{"compound": "monoclinic Ra2Mg2SbPH2", "space_group": "Pm", "method": "SCAN0", "remark": "doubtful: it includes the strain energy of another functional's geometry", "alloy formation enthalpy from the P3m1 parent compounds RaMgPH and RaMgSbH [meV atom⁻¹]": 9.214}